Q: What does LAK on r2SCAN geometries give for an O atom (bonded to 1 In, 1 Ga and 2 Zn; 3.26 Å from the defect) at an O vacancy holding one H (charge +1; as H on metal; the missing O was bonded to 1 In, 1 Ga and 1 Zn; nearest metals Ga at 2.0 Å, In at 2.3 Å, Zn at 2.5 Å, Ga at 2.8 Å and Ga at 3.2 Å) in amorphous InGaZnO<sub>4</sub> (remark: such values missed their lab check; a learned potential made the glass)?
A: The quadrupole coupling C_Q of ¹⁷O is 1.67 MHz.